Formula & Space group & Case & Method & Remark & Result \\
\hline
PtRuNi2Si4 & Pm & - & SevenNet-l3i5 (machine-learned potential) & - & average volume per atom 13.5 Å³/atom \\
orthorhombic Zr₂TiVSi₄ & Pmmm, no. 47 & at 7.5 GPa & GGA-PBE & - & density of states within about 0.2 eV of the Fermi energy 0.513 states/eV per atom \\
Ge3Si3Sb8 & Pm & - & LDA & - & formation energy from the elements 0.37 eV/atom \\
tetragonal ZrWO₅ & I4mm, no. 107 & - & r²SCAN+rVV10 & doubtful: it includes the strain energy of another functional's geometry & formation energy from the elements -2.73 eV/atom \\